CuV3P6O24 (R3) by r²SCAN shifted to the HSE06 gap => long-wavelength refractive index 2.24, high-frequency dielectric constant 5.00, n(589 nm) 2.56, long-wavelength Δn 0.029, birefringence at a wavelength of 589 nm 0.019, photon energy at which the direct absorption coefficient reaches 1 μm⁻¹ 2.55 eV
C11H8N2 (P-1) by r²SCAN+rVV10 shifted to the HSE06 gap => calculated onset–gap separation (E_onset − E_gap) 0.08 eV, photon energy at which the direct absorption coefficient reaches 10 μm⁻¹ 3.28 eV, linear absorption coefficient (direct transitions, 589 nm) 0.00 per μm, ideal solar conversion efficiency of a 0.5 micron thick PV cell without phonon-assisted absorption 2.3 %
Mn6ZnGeN2 (P4/mmm) by DFT-r2SCAN (remark: metallic, and in good metals electrons carry most of the heat) => B/G ratio 1.70, longitudinal sound velocity vL 5.47 km/s, transverse elastic wave velocity vt 3.14 km/s, average elastic wave velocity vm 3.49 km/s, Debye temperature 446 K, minimum lattice contribution to the thermal conductivity 1.2 W/m-K
Hf4MnGa3 (Pmm2) by DFT-r2SCAN => DOS at the Fermi level (SOC included) 0.60 per eV per atom
Rh2MgSr2 (Immm) by DFT-r2SCAN => V/N 23.9 Å³/atom
VLiNa2F6 (P21/c) by r²SCAN+U => V/N 11.1 Å³/atom
Pt2Cu5 (C2/c) by DFT-r2SCAN => per-atom electron population of the occupied Pt(5d) states 9.2, normalized first moment of the occupied Pt 5d projected density of states about EF -3.21 eV, per-atom electron population of the occupied Cu(3d) states 9.8, normalized first moment of the occupied Cu 3d projected density of states about EF -2.64 eV
La8IrIn2 (C2/m) by DFT-r2SCAN => imaginary part of the interband dielectric function at 3 eV 11, imaginary part of the interband dielectric function at 5 eV 5.8
BaGeP (P21/m) by r²SCAN+rVV10 (remark: metallic, and in good metals electrons carry most of the heat) => B/G ratio 2.29, longitudinal sound velocity vL 3.62 km/s, transverse elastic wave velocity vt 1.90 km/s, average elastic wave velocity vm 2.13 km/s, Debye temperature 205 K, minimum lattice contribution to the thermal conductivity 0.43 W/m-K
Fe4VHf5 (P4/mmm) by DFT-r2SCAN => V/N 16.1 Å³/atom
GaCuPtCo (F-43m) by DFT-r2SCAN => V/N 13.1 Å³/atom
Tc2MnKO8 (P-3m1) by DFT-r2SCAN => (ρλ)_max (worst transport axis) 312 ×10⁻¹⁶ Ω m², degree of transport spin polarisation -100 %
Cu3BaSi2 (C2/m) by DFT-r2SCAN => per-atom electron population of the occupied Ba(5p) states 6.0, normalized first moment of the occupied Ba 5p projected density of states about EF -13.32 eV, per-atom electron population of the occupied Cu(3d) states 9.7, normalized first moment of the occupied Cu 3d projected density of states about EF -3.37 eV, per-atom electron population of the occupied Si(3p) states 3.5, normalized first moment of the occupied Si 3p projected density of states about EF -2.89 eV
CoTe2O5 (Pnma) by r²SCAN+U => electron density-of-states effective mass 2.5 m_0, effective conduction band density of states (300 K) 9.8e+19 cm⁻³, energy separation to the next conduction band of the same spin 0.05 eV, effective hole mass 3.8 m_0, DOS effective mass m*_DOS (holes) 3.1 m_0, valence-band effective DOS at room temperature 1.3e+20 cm⁻³
Ga4Rh5Sr2 (Fmmm) by DFT-r2SCAN => heat of formation -0.69 eV per atom
C4H4N2O10V4Zn (Cmcm) by r²SCAN+rVV10 => μ_V 0.41 Bohr magnetons
MnLaBaH6 (F-43m) by DFT-r2SCAN => mean Ba Bader volume 23.3 Å^3, mean La Bader volume 22.1 Å^3, mean Mn Bader volume 11.6 Å^3, mean H Bader volume 8.7 Å^3
MgIrAl2 (Cmcm) by DFT-r2SCAN => magnitude of the Al quadrupole coupling constant 9.45 MHz, max. NQR freq. (Al) 2.78 MHz
ScLa2Rb3Te6 (C2/m) by r²SCAN+rVV10 => avg. Bader charge (Rb) 0.78 e, avg. Bader charge (La) 1.75 e, avg. Bader charge (Sc) 1.74 e, avg. Bader charge (Te) -1.26 e
Pd6AuSb2 (C2/m), 121Sb Mössbauer spectrum by DFT-r2SCAN => isomer shift (IS) at the Sb site relative to InSb 0.92 mm/s, quadrupolar coupling constant at the Sb nucleus -3.69 mm/s, Sb-site Vzz 8.42 ×10²¹ V/m², antimony electric field gradient (EFG) asymmetry parameter 0.16
Pt15ZnSn4 (P4/mmm) by DFT-r2SCAN => plasma frequency ωp 1.98 eV, rms electron group velocity at EF 2.35 ×10⁵ m/s, figure of merit ρ0λ 32.6 ×10⁻¹⁶ Ω m², minimum plasma frequency 1.21 eV, largest intraband plasma frequency 2.27 eV, figure of merit ρλ along the optimal transport axis 25.8 ×10⁻¹⁶ Ω m²
V2CaO4 (P21/c) by DFT-HSE06 => calculated smallest direct band-gap energy Eg,dir 2.82 eV [lab value: V2CaO4 (Pnma): optical gap 0.07 eV (onset of optical conductivity, optical conductivity from reflectivity)]
YPbLiF6 (P-31c) by DFT-r2SCAN => energy separation between the two highest valence bands 0.41 eV
Mg2Rh4AlGe (P4/mmm) by DFT-r2SCAN => imaginary part of the interband dielectric function at 0.5 eV 21, imaginary part of the interband dielectric function at 0.75 eV 19, imaginary part of the interband dielectric function at 1 eV 21, imaginary part of the interband dielectric function at 1.25 eV 24, imaginary part of the interband dielectric function at 1.5 eV 23, imaginary part of the interband dielectric function at 2 eV 18
Zn3Ca2 (Immm) by DFT-r2SCAN => unscreened Drude ħω_p 4.91 eV, minimum unscreened ħω_p over polarizations 4.15 eV, energy of the lowest-lying plasmon 2.93 eV, transparency window width above the plasmon energy 0.00 eV, plasmonic figure of merit −ε′/ε″ at 633 nm 1.1, solar absorptance of an opaque sample 31 %
Nb3CrMn2 (P4/mmm) by DFT-r2SCAN => volume-normalized absorption cross section of a small nanosphere in water (400–700 nm) 7.5 μm²/μm³, volume-normalized absorption cross section of a small nanosphere in water (700–1350 nm) 3.6 μm²/μm³
Sr2SnIrO6 (P21/c) by DFT-r2SCAN => electron m* at 9° relative to the c axis 4.2 m_0, electron effective mass along b 16 m_0, electron effective mass at 9° from the normal to the bc plane 20 m_0
PaAc2Rb3Te6 (C2/m) by r²SCAN+rVV10 => heat of formation -1.53 eV per atom
Ga2AuIr2 (P4/mbm) by DFT-r2SCAN => 5d-projected local density of states at the Fermi level per eV per iridium atom 0.50, 5d-projected local density of states at the Fermi level per eV per gold atom 0.14, 4s-projected local density of states at the Fermi level per eV per gallium atom 0.039, 4p-projected local density of states at the Fermi level per eV per gallium atom 0.30
MoNd3O7 (P212121) by r²SCAN+U => conduction-band effective mass 6.90 m_0
Fe4Ba4O11 (P1) by r²SCAN+U => dNN(Fe–O) 1.79 Å, dNN(Ba–O) 2.64 Å
Ca3MgIn2 (Cmmm) by DFT-r2SCAN => (ρλ)_max (worst transport axis) 14.2 ×10⁻¹⁶ Ω m²